Simulation summary

1. Y4AlO6(AsO4) in Cc: DFT (r2SCAN) magnetic moment per atom 0.00 μB per atom
2. Ag2Te2Se in R-3m: r2SCAN+rVV10 density 7.07 g/cc, E_compound − E_competing phases 70 meV per atom, energy of cohesion 2.81 eV atom⁻¹, electronic DOS g(EF) 0.48 per eV per atom
3. Ba2SiO4 in P63, no. 173: DFT (r2SCAN) equilibrium morphology flatness 1
4. Mo3Si4 in I4/mmm, no. 139: DFT (r2SCAN) incompressibility 228 GPa
5. CaGeAs in P4/nmm, no. 129: r2SCAN+rVV10 average volume per atom 23.9 Å³/atom
6. ordered Mg0.25Cd0.5Zn0.25S in I-4, no. 82: r2SCAN+rVV10 average volume per atom 22.8 Å³/atom
7. Be4PoSe3 in I-42m, no. 121: hybrid DFT (HSE06) calculated bandgap 2.65 eV
8. ErTaO4 in C2/c, no. 15: DFT (r2SCAN) density 9.54 g/cc, E_compound − E_competing phases -65 meV per atom
9. ordered Mg0.5Zn0.5S(100) surface in Pna21, no. 33: DFT (r2SCAN) E_surf 0.56 J m-2
10. CsTa16Te3Se5 in Cm, no. 8: r2SCAN+rVV10 average volume per atom 24.3 Å³/atom
11. La4FeGa3O12 in P-1, no. 2: DFT (r2SCAN) formation energy from the elements -2.91 eV atom⁻¹
12. Mg2NBr in Pna21, no. 33: DFT (r2SCAN) shear elastic modulus 27 GPa, modulus of elasticity 70 GPa
13. KSc2Hf3B8O2 in P-6m2, no. 187: DFT (r2SCAN) shear elastic modulus 146 GPa, modulus of elasticity 349 GPa
14. Ba5BiO7 in C2/m, no. 12: r2SCAN+rVV10 average volume per atom 20.4 Å³/atom
15. MnCu5Sn2 in Amm2, no. 38: DFT (r2SCAN) density 8.72 g/cc, E_compound − E_competing phases 57 meV per atom, energy of cohesion 3.63 eV atom⁻¹, electronic DOS g(EF) 0.28 per eV per atom
16. La3Mg2Ag4As6 in P31m, neutral La vacancy, La-rich: DFT (r2SCAN) formation energy 6.50 eV